First-principles data

| formula | symmetry | case | method | remark | formation energy [eV] |
|---|---|---|---|---|---|
| 2H-lead diiodide | - | Cu_i^{0}, -3% biaxial (0001) strain, 27-atom supercell, Pb-rich conditions | r2SCAN+rVV10 | doubtful: it includes the strain energy of another functional's geometry | 1.9 |
| MoCrC2 | P6_3/mmc | Mo_Cr^{0}, 32-atom supercell, referenced to the pure elements | DFT (LDA) | doubtful: it includes the strain energy of another functional's geometry | 0.0 |
| Ge2Si | P3m1 | V_Ge^{0} (site 7 of 8), 48-atom supercell, Ge-rich conditions | DFT-PBEsol | doubtful | 2.1 |
| ordered Ge0.625Si0.375 | P3m1 | Ge_Si^{0} (site 2 of 3), 32-atom supercell, Ge-rich conditions | DFT-PBE | doubtful: it includes the strain energy of another functional's geometry | 0.2 |